DFT results

Formula  Symmetry  Case  Theory  Remark  Result
otherwise H-terminated Si(111)  -  reaction SnCl4(g) → SnCl3* + Cl* (dissociative adsorption) at two neighbouring top atoms (bare Si and bare Si), lateral cell area of 1.15 nm²  r2SCAN+rVV10  not checked against measurements  reaction energy (from the separated reactants to the product) -3.32 eV
alpha-quartz SiO2  P3221  interstitial O next to interstitial O, charge +1, spin 1/2, about C2 symmetry, nucleus: Si with 4 O at 1.60 to 1.64 Å, 2.75 Å from the atom with the most spin, mean of 2 alike  PBEsol on HSE06 geometries  the isotropic part lacks core polarization  isotropic ²⁹Si hyperfine coupling a -0.25 MHz; axial ²⁹Si hyperfine coupling b (A∥ = a + 2b) -0.53 MHz
gaseous GaF3(CO)  -  name: carbonyltrifluorogallium  ωB97M-V//ωB97X-D3(BJ)  not checked against measurements; DFT may falsely share the charge between the ion's pieces  adiabatic ionization energy (the cation is in loosely held pieces) 12.41 eV
gas-phase dissociative ionization e⁻ + ZnMe(OH) → Zn(OH)⁺ + CH3 + 2 e⁻  -  -  B2GP-PLYP-D3(BJ)//ωB97X-D3(BJ)  not checked against measurements  thermochemical threshold energy at 0 K 11.82 eV
baddeleyite-type hafnium(IV) oxide  -  Hf interstitial, spin-polarized, total moment 0 μB at charge state +4 and 1 μB at charge state +3  HISS  an unsure charge correction; such barriers missed their lab check, and real ones can be far lower  classical capture barrier from the configuration-coordinate curves (electron capture at charge +4) 1.04 eV; Marcus capture barrier (electron capture at charge +4) 0.92 eV
amorphous In-Zn oxide (In:Zn = 1:2)  -  Zn atom (bonded to 4 O; 2.32 Å from the defect) at interstitial H (charge +1; as a hydroxyl; nearest metals Zn at 2.3 Å, Zn at 2.4 Å, In at 2.4 Å, Zn at 2.4 Å and In at 2.8 Å)  LAK on r2SCAN geometries  such values missed their lab check; a learned potential made the glass; the sign means little, as η is near 1  quadrupole coupling C_Q of ⁶⁷Zn 10.4 MHz
gas-phase reaction TaI5 + SiH4 → TaHI4 + SiH3I  -  -  transition-state theory on PBE0-D3(BJ)  not checked against measurements  log10 of the rate per molecule in s⁻¹ under 100 Pa of the co-reactant (200 °C) -3.2; log10 of the rate per molecule in s⁻¹ under 100 Pa of the co-reactant (300 °C) -2.2; log10 of the rate per molecule in s⁻¹ under 100 Pa of the co-reactant (400 °C) -1.4
Mo(OH)Cl4* → MoCl4* + OH* on hex. MoSi2(10-11) (Si-term.)  -  -  rev-vdW-DF2  this method puts whole depositions too far uphill; the surface itself rearranges  reaction energy (each species adsorbed separately) -0.11 eV
gas-phase reaction RuOF3 → RuF3 + O  -  -  a collision-limit estimate on ωB97M(2)//PBE0-D3(BJ) with Lindemann falloff  not checked against measurements  log10 of an upper bound on the rate constant in s⁻¹ (300 °C, in 100 Pa of N2) -22.2
gaseous NbBr⁻  -  sextet, anion of: niobium monobromide  B2GP-PLYP-D3(BJ)//ωB97X-D3(BJ)  a ground state's spin is unsure  electronic energy of the quartet relative to the sextet 0.08 eV
hydroxylated (-111) surface of monoclinic ZrO2, with 4.5 bridging OH groups per nm²  -  tricarbonyl(2,3-dimethylbutadiene)ruthenium adsorbed, slab cell with a surface area of 1.33 nm²  optB88-vdW//r2SCAN+rVV10  not checked against measurements  molecular adsorption energy (negative if bound) -1.00 eV
molybdenum atom replacing aluminum at the Σ3 [1-10](111) symmetric tilt grain boundary in NiAl of CsCl type  -  Γ = 1/0.57 atoms/nm²  RPBE  not checked against measurements  Rice-Wang change in the work of separation per solute atom (negative if embrittling) (solute left where the cleavage finds it) 1.11 eV
a-Ga2O3  -  O atom (bonded to 3 Ga at 1.79 to 1.93 Å), pristine, quenched model 2  HSE06 on r2SCAN geometries  such values missed their lab check; a learned potential made the glass  quadrupole coupling C_Q of ¹⁷O 4.68 MHz
H-covered Si0.5Ge0.5(001)-2×1, coherently strained to Si (−2.0% in-plane strain)  -  reaction SiH4(g) + H* → SiH3* + H2(g) (exchange with a surface group; the molecule's Si atom gives one of its own H atoms to the leaving group, and takes the surface's) at a surface Si atom, lateral cell area of 2.36 nm²  r2SCAN+rVV10  not checked against measurements; one random arrangement of the alloy  adsorption energy before reaction (negative if bound) -0.20 eV; reaction energy (from the separated reactants to the separated products) -0.17 eV; reaction energy (from the separated reactants to the adsorbed products, before desorption) -0.21 eV; desorption energy of the gaseous product 0.03 eV
Nb-doped ZnO (P63mc, 6.25% of Zn sites substituted, 2.6×10²¹ cm⁻³)  -  neutral dopants in a periodic supercell, undoped r2SCAN lattice parameters, without SOC  TASK on r2SCAN geometries  not checked against measurements  dopant scattering potential for electrons (rms matrix element times cell volume, between states 0.60 Å⁻¹ apart and 1.05 eV from the band edge) 17 eV Å³
gas-phase reaction WO2Cl2 + HF → WO2FCl + HCl  -  -  transition-state theory on CCSD(T)//PBE0-D3(BJ)  not checked against measurements; the barrier from the reactants' complex may be much higher  log10 of the rate per molecule in s⁻¹ under 100 Pa of the co-reactant (200 °C) -2.5; log10 of the rate per molecule in s⁻¹ under 100 Pa of the co-reactant (300 °C) -1.6; log10 of the rate per molecule in s⁻¹ under 100 Pa of the co-reactant (400 °C) -1.0
the aqueous cleavage of the Zr-O bond of Zr(OH)3-OZr(OH)3 (a cluster model of ZrO2) by HF2⁻ with NH4⁺  -  3 further explicit waters, etchant at 1 mol/L, its parts already together, a path on which the metal first binds the new group  LC-ωPBE-D3(BJ)/SMD//B3LYP-D4  this method missed its lab check; the change with temperature is unreliable; rough, as its top isn't a saddle; the metal has fewer neighbors than in many solids, so may react far more easily than its film; the metal may hold too few waters; ωB97M-V's barriers on metals are below measured ones; forms with a further bridge, which can be much lower, were left out  log10 of the Eyring rate per bond in s⁻¹ (80 °C, 1 mol/L of preassociated etchant) 5.1
the reaction CH3NCH2* → CH3NCH* + H* on Si-terminated TiSi(210) (axes b < c < a)  -  -  RPBE//rev-vdW-DF2  -  activation barrier from the adsorbed reactant 0.79 eV; energy of the transition state relative to the gas-phase reactant 0.14 eV
amorphous oxide with a metal composition of In:Ga:Zn = 4:1:1  -  O atom (bonded to 3 In and 1 Ga at 2.06 to 2.38 Å), pristine, quenched model 1  r²SCAN  such values missed their lab check; a learned potential made the glass  quadrupole coupling C_Q of ¹⁷O 1.91 MHz; field-gradient asymmetry η 0.82
CH3O adsorbed on Si-terminated Mo3Si(110)  -  -  RPBE//rev-vdW-DF2  the same calculation in rev-vdW-DF2 missed its lab check  formation energy (against CH4(g), H2O(g) and H2(g)) 0.79 eV
Ge-centred dangling bond with Si₂Ge back-bonds near the SiO2/Si0.75Ge0.25(001) interface with Si0.75Ge0.25 at its own relaxed lattice constant  -  1.4 Å into the Si0.75Ge0.25 from interface 1, total charge 0, reaction: Ge• + H2 → Ge-H + H  r2SCAN + transition-state theory with a kT/h prefactor  one path at one site in one model; the released atom ends up bonded, not free; the reactants have a lower arrangement; the same calculation in HSE06 missed its lab check  log10 of the zero-point-corrected forward rate per second (at 125 °C) -1.2; log10 of the zero-point-corrected forward rate per second (at 400 °C) 4.8
WSi2  I4/mmm  cleavage on the (001) plane, C11b structure, cut between atomic planes 1.32 Å apart, with Si outermost on both sides  r²SCAN  -  traction (at a rigid opening of 1.4 Å) 20.7 GPa; traction (at a rigid opening of 1.9 Å) 8.86 GPa; traction (at a rigid opening of 2.6 Å) 2.84 GPa; traction (at a rigid opening of 3.6 Å) 0.73 GPa
the third intermediate in the aqueous cleavage of the Si-O bond of Si(OSiH3)2(OH)-OSiH3 (a cluster model of SiO2) by HF with HCl  -  3 further explicit waters, etchant at 1 mol/L, its parts already together, associative path; at this point: adduct  B3LYP-D4/C-PCM  -  Si-O distance (bond to the leaving group) 1.967 Å; Si-F distance (new bond) 1.692 Å; angle between the new bond and the bond to the leaving group 177 degrees
the gas-phase dissociation ZrCl(OMe)3⁺ → ZrCl(OMe)2⁺ + OCH3  -  -  ωB97M-V//ωB97X-D3(BJ)  not checked against measurements  dissociation energy at 0 K 1.87 eV
amorphous Al2O3 with 7.2 OH per nm²  -  Mo atom (bonded to O and 4 Cl, and to O of the surface) of intact adsorbed MoOCl4, coverage 0.90 per nm²  r2SCAN+rVV10  one small patch, and a learned potential made the glass; the surface is metastable, as it has a lower form  bond length Mo-O 1.66 Å; shortest bond length Mo-Cl 2.30 Å; longest bond length Mo-Cl 2.37 Å; bond length Mo-O (to the surface) 2.22 Å; height above the adsorbate-free surface's top heavy atom 1.2 Å
w-AlN:Er with Er at 33.3% of cation sites  -  fully relaxed Al32Er16N48 supercell, one special quasi-random structure  r2SCAN+rVV10  not checked against measurements  lattice constant a 3.332 Å; lattice constant c 5.153 Å
perovskite NdInO3  -  stress-free, space group Pnma, pseudocubic axes a ≤ b ≤ c  r2SCAN+rVV10  this method missed its lab check  soft-mode frequency along a 112 cm-1; soft-mode frequency along b 148 cm-1; soft-mode frequency along c 148 cm-1; soft-mode share of the ionic permittivity along a 0.28; soft-mode share of the ionic permittivity along b 0.20; soft-mode share of the ionic permittivity along c 0.20
clean W(110) single-crystal surface  -  ordered monolayer of the phosphonic acid C10H6F17O3P (R-PO(OH)2 → RPO3* + H2, R = 1H,1H,2H,2H-perfluorodecyl), coverage 2.83 molecules nm⁻², 1 per surface cell  r2SCAN+rVV10 on rev-vdW-DF2 geometries  not checked against measurements  reaction energy per molecule (from the uncoated surface and the gas, negative if favourable) -4.22 eV; work function of the uncoated surface 5.03 eV
amorphous oxide with a metal composition of In:Ga:Zn = 3:1:2  -  In atom (bonded to 5 O; to 6 O without the defect; 2.37 Å from the defect) at an O vacancy (charge 0; the missing O was bonded to 3 In and 1 Zn; nearest metals Zn at 1.5 Å, In at 2.0 Å, In at 2.4 Å, In at 2.7 Å and In at 3.4 Å)  HSE06 on r2SCAN geometries  such values missed their lab check, which had only other elements; a learned potential made the glass; includes a lasting rearrangement of the glass  quadrupole coupling C_Q of ¹¹⁵In 359 MHz
a-InGaZnO4  -  O atom (bonded to 3 In and 1 Zn at 2.06 to 2.24 Å), pristine, quenched model 8  LAK on r2SCAN geometries  such values missed their lab check; a learned potential made the glass; the sign means little, as η is near 1  quadrupole coupling C_Q of ¹⁷O -2.88 MHz
amorphous oxide with a metal composition of In:Ga:Zn = 2:1:1  -  O atom (bonded to 1 In and 2 Ga; 2.89 Å from the defect) at interstitial H (charge +1; as a hydroxyl; nearest metals Ga at 2.4 Å, In at 2.7 Å, In at 2.8 Å, Ga at 2.9 Å and Zn at 3.0 Å)  r²SCAN  such values missed their lab check; a learned potential made the glass  quadrupole coupling C_Q of ¹⁷O 4.37 MHz; field-gradient asymmetry η 0.56
cubic lead monosulfide  No. 225  γ-line for a rigid shift of 1/6[-1-12] on the (111) plane  r²SCAN  not checked against measurements; the crystal is soft or unstable, so it depends on the cell's height  unstable stacking fault energy (relaxed only along the normal) 325 mJ/m²; fraction of the slip at the energy's maximum (relaxed only along the normal) 0.78; greatest restoring stress (relaxed only along the normal) 2.96 GPa; fault energy after the whole slip (relaxed only along the normal) 314 mJ/m²